BaCaVO(PO4)2 in P21/c, #14 / r2SCAN+U / rigidity modulus 40 GPa / Young's modulus of elasticity 103 GPa
Ag2Mn4GeTe3 in P-4m2, #115 / r2SCAN+rVV10 / rigidity modulus 10 GPa / Young's modulus of elasticity 27 GPa
Sc7HfO4N4 in P4/mmm, #123 / DFT-PBEsol / rigidity modulus 154 GPa / Young's modulus of elasticity 373 GPa
MnRuGa in I-4m2, #119 / DFT-r2SCAN / rigidity modulus 28 GPa / Young's modulus of elasticity 79 GPa
Cr2Ge3O10 in Cm, #8 / r2SCAN+rVV10 / rigidity modulus 132 GPa / Young's modulus of elasticity 337 GPa
B26P3 in P-1, #2 / DFT-r2SCAN / rigidity modulus 197 GPa / Young's modulus of elasticity 449 GPa
tetragonal MoB / DFT-r2SCAN / rigidity modulus 216.9 GPa / Young's modulus of elasticity 533 GPa; vs measured: Young's modulus = 345 GPa (α, 298 K)
Nb33B6N14 in P321, #150 / DFT-PBEsol / rigidity modulus 136.9 GPa / Young's modulus of elasticity 351 GPa
Sb4As2Te3 in P-3m1, #164 / r2SCAN+D4 / rigidity modulus 25 GPa / Young's modulus of elasticity 62 GPa
orthorhombic Bi2Se3 in Pnma, #62 / r2SCAN+rVV10 / rigidity modulus 14 GPa / Young's modulus of elasticity 37 GPa; vs measured: Bi2Se3 (R-3m): Young's modulus = 110.2 GPa (Se-deficient, Bi-rich, c-axis-oriented film on InP(111), nanoindentation)
CdTe2 in Pa-3, #205 / r2SCAN+rVV10 / rigidity modulus 18 GPa / Young's modulus of elasticity 47 GPa
FeV(BO3)2 in R32, #155 / r2SCAN+U / rigidity modulus 101 GPa / Young's modulus of elasticity 258 GPa